Calculated properties

Task: estimate the PBEsol result for Sr2SeSO6 in Pm, no. 6 (1/1 superlattice).
Answer: mean separation ⟨d⟩ between sulfur and its 3 closest neighbors 1.544 Å and mean separation ⟨d⟩ between selenium and its 3 closest neighbors 1.712 Å